We ran PBE on YLuTa2O8 in P2 (remark: doubtful) and found that its maximum first-shell bond length around oxygen is 2.250 Å.

We ran PBEsol on SnO2 in C2 (ε_biax = +1% in the (001) plane) and found that its maximum first-shell bond length around oxygen is 1.967 Å and its ε⊥ (normal to the (001) plane) is -1.057 %.